At the DD-RSH-CAM level, sulfur trioxide (SO₃) (space group P2₁/c) (under +1.5% shear between [001] and [010]) shows a calculated band gap of 10.91 eV.
According to HSE, Bi₃Ni₄In₄Sb (space group P4̄3m) has a calculated band gap of 0.00 eV.
At the B3LYP level, In3P2Sb (space group I-4m2) shows a calculated band gap of 0.83 eV.
At the rVV10 level, CaClI (space group C2/m) (uniaxially strained by -3% along [001]) shows a calculated band gap of 3.91 eV.